Calculated properties

H-covered Ge(111) with one adatom bound to each topmost Ge, etch step (*Ge)3Ge(CH3) + H2O(g) → (*Ge)2Ge(CH3)(OH) + *GeH (H2O breaking the Ge-Ge back bond), 1.25 nm² slab model | r2SCAN+rVV10 | Ge-O distance at the transition state (a bond that the reaction forms) 1.93 Å | Ge-H distance at the transition state (a bond that the reaction forms) 1.72 Å | oxygen–hydrogen separation in the transition state for the bond that breaks 1.24 Å | TS bond distance of the Ge–Ge bond cleaved in the reaction 3.52 Å | ν_imag(TS) (lower bound) 686 cm⁻¹